{"formula": "F-covered AlN(0001) (3 F per 4 topmost Al)", "case": "C atom (bonded to 3 H and C; C-C 1.48 Å) of intact adsorbed acetylacetone (enol), coverage 1.00 per nm²", "xc": "r2SCAN+rVV10", "remark": "the slab has an unscreened polarization field; a bond of the surface opens", "shortest bond length C-H [Å]": 1.08, "longest bond length C-H [Å]": 1.09, "height above the adsorbate-free surface's top heavy atom [Å]": 2.3}